Formula & Symmetry & Case & Functional & Volume [Å³ per atom] \\
\hline
ordered TaAs$_{0.5}$P$_{0.5}$ & Pmm2 & 4 + 4 superlattice & PBEsol & 16.3 \\